Computed values

Sn substituting for In in Sc3InGaN5 (R3m) (1 in 4) was studied in LDA (remark: doubtful: it includes the strain energy of another functional's geometry), where its substitution energy equals 0.22 eV.